Computed values

## ZrAg5 (P4/mmm)
HSE06 results
remark: doubtful: it includes the strain energy of another functional's geometry
formation enthalpy: 0.03 eV atom⁻¹

## Co3Si (Pm-3m), +1.5% biaxial strain in the (111) plane, other dimensions held
MGGAC results
density of electronic states g(E) within roughly 0.2 eV on either side of the Fermi level: 0.695 states/eV per atom
Fermi-surface average of vF: 2.997 10⁵ m/s
spin polarization around the Fermi energy: -17.20 %
max. atomic spin moment ms: 1.453 μB